Simulation summary

Crystal  Space group  System  Method  Remark  Result
AgAu3Cd10Mg2  Cm  -  PET-MAD-S 1.6 (machine-learned potential)  -  polycrystalline shear modulus in the Voigt-Reuss-Hill approximation 24.12 GPa; aggregate Young's modulus Y (VRH) 64.62 GPa; Voigt-Reuss-Hill Poisson ratio ν_VRH 0.340; vL (polycrystal) 3.215 km s⁻¹; transverse wave speed cT in a polycrystalline solid 1.584 km s⁻¹; Debye temperature (elastic) 194.4 K
AsRhS  Pmn21  -  PBEsol  -  polycrystalline shear modulus in the Voigt-Reuss-Hill approximation 85.29 GPa; aggregate Young's modulus Y (VRH) 217.1 GPa; Voigt-Reuss-Hill Poisson ratio ν_VRH 0.273; vL (polycrystal) 6.216 km s⁻¹; transverse wave speed cT in a polycrystalline solid 3.475 km s⁻¹; Debye temperature (elastic) 452.9 K
cadmium orthosilicate  I4/mmm  -  MACE-MPA-0 (machine-learned potential)  -  polycrystalline shear modulus in the Voigt-Reuss-Hill approximation 70.71 GPa; aggregate Young's modulus Y (VRH) 185.7 GPa; elastic constant C11 245.4 GPa; elastic constant C12 126.1 GPa; elastic constant C13 132.3 GPa; elastic constant C33 218.9 GPa
Co3Cr  I4/mmm  -  SevenNet-0 (machine-learned potential)  -  polycrystalline shear modulus in the Voigt-Reuss-Hill approximation 53.42 GPa; aggregate Young's modulus Y (VRH) 145.5 GPa; elastic constant C11 198.1 GPa; elastic constant C12 153.9 GPa; elastic constant C13 166.6 GPa; elastic constant C33 224.8 GPa
C22H15I2O6P  P1  -  rVV10  -  polycrystalline shear modulus in the Voigt-Reuss-Hill approximation 4.49 GPa; aggregate Young's modulus Y (VRH) 11.98 GPa; Voigt-Reuss-Hill Poisson ratio ν_VRH 0.333
calcium iodide  Pnma  -  HSEsol+SOC  -  polycrystalline shear modulus in the Voigt-Reuss-Hill approximation 6.28 GPa; aggregate Young's modulus Y (VRH) 16.09 GPa; Voigt-Reuss-Hill Poisson ratio ν_VRH 0.280; vL (polycrystal) 2.271 km s⁻¹; transverse wave speed cT in a polycrystalline solid 1.255 km s⁻¹; Debye temperature (elastic) 120.9 K
Al2BaBi4Ca  Imma  -  PET-OMAD-S (machine-learned potential)  -  polycrystalline shear modulus in the Voigt-Reuss-Hill approximation 14.06 GPa; aggregate Young's modulus Y (VRH) 37.00 GPa; Voigt-Reuss-Hill Poisson ratio ν_VRH 0.316; vL (polycrystal) 2.631 km s⁻¹; transverse wave speed cT in a polycrystalline solid 1.365 km s⁻¹; Debye temperature (elastic) 147.5 K
CdSn4Te5  I4/mmm  -  PET-MAD-S 1.6 (machine-learned potential)  -  polycrystalline shear modulus in the Voigt-Reuss-Hill approximation 20.30 GPa; aggregate Young's modulus Y (VRH) 51.89 GPa; elastic constant C11 63.27 GPa; elastic constant C12 36.68 GPa; elastic constant C13 13.68 GPa; elastic constant C33 95.99 GPa
Co4TaW  P-3m1  -  PET-OMat-S (machine-learned potential)  -  polycrystalline shear modulus in the Voigt-Reuss-Hill approximation 100.9 GPa; aggregate Young's modulus Y (VRH) 262.8 GPa; elastic constant C11 390.9 GPa; elastic constant C12 145.2 GPa; elastic constant C13 143.0 GPa; elastic constant C33 357.2 GPa
InLu2Pt2  P4/mbm  -  SevenNet-0 (machine-learned potential)  -  polycrystalline shear modulus in the Voigt-Reuss-Hill approximation 27.03 GPa; aggregate Young's modulus Y (VRH) 74.76 GPa; elastic constant C11 136.5 GPa; elastic constant C12 96.29 GPa; elastic constant C13 92.16 GPa; elastic constant C33 126.1 GPa
FScSe  C2/m  with the lattice vectors of InSeF  rev-vdW-DF2  -  polycrystalline shear modulus in the Voigt-Reuss-Hill approximation 10.32 GPa; aggregate Young's modulus Y (VRH) 25.84 GPa; Voigt-Reuss-Hill Poisson ratio ν_VRH 0.252
Al5AsGaP5  P3m1  -  GFN1-xTB (tight binding)  -  polycrystalline shear modulus in the Voigt-Reuss-Hill approximation 36.16 GPa; aggregate Young's modulus Y (VRH) 91.98 GPa; elastic constant C11 122.6 GPa; elastic constant C12 43.71 GPa; elastic constant C13 35.51 GPa; elastic constant C33 130.4 GPa
CdHg2STe2  I-4m2  -  r²SCAN  -  polycrystalline shear modulus in the Voigt-Reuss-Hill approximation 12.54 GPa; aggregate Young's modulus Y (VRH) 34.43 GPa; elastic constant C11 70.10 GPa; elastic constant C12 27.28 GPa; elastic constant C13 39.36 GPa; elastic constant C33 53.71 GPa
WGe  P4/nmm  -  PBEsol  doubtful: differences from other cells or methods may come from unequal k-meshes, smearings or other settings  polycrystalline shear modulus in the Voigt-Reuss-Hill approximation 149.2 GPa; aggregate Young's modulus Y (VRH) 364.9 GPa; elastic constant C11 350.3 GPa; elastic constant C12 179.1 GPa; elastic constant C13 144.1 GPa; elastic constant C33 339.8 GPa
MnSe2Te2Zn3  Cmm2  -  SevenNet-l3i5 (machine-learned potential)  not the ground state  polycrystalline shear modulus in the Voigt-Reuss-Hill approximation 13.79 GPa; aggregate Young's modulus Y (VRH) 34.82 GPa; Voigt-Reuss-Hill Poisson ratio ν_VRH 0.263; vL (polycrystal) 2.885 km s⁻¹; transverse wave speed cT in a polycrystalline solid 1.637 km s⁻¹; Debye temperature (elastic) 181.1 K
La3LuPt4Sn2  Amm2  -  PET-OMat-S (machine-learned potential)  -  polycrystalline shear modulus in the Voigt-Reuss-Hill approximation 27.86 GPa; aggregate Young's modulus Y (VRH) 75.57 GPa; Voigt-Reuss-Hill Poisson ratio ν_VRH 0.356; vL (polycrystal) 3.346 km s⁻¹; transverse wave speed cT in a polycrystalline solid 1.581 km s⁻¹; Debye temperature (elastic) 183.7 K